| crystal | system | theory | result |
|---|---|---|---|
| reaction of HfI$_4$ with SiHCl$_3$ to form Hf(SiCl$_3$)I$_3$ and HI in the gas phase | - | ωB97X-D3(BJ) | H-I distance (new bond in the second product) 1.61 Å; H-I Mayer bond order (new bond in the second product) 0.99 |
| initial complex formed between TaI$_5$ and PH$_3$ in the gas phase before protolytic cleavage to Ta(PH$_2$)I$_4$ and HI | spin singlet | ωB97X-D3(BJ) | H-I distance (bond that the reaction forms) 3.26 Å; H-I Mayer bond order (bond that the reaction forms) 0.00 |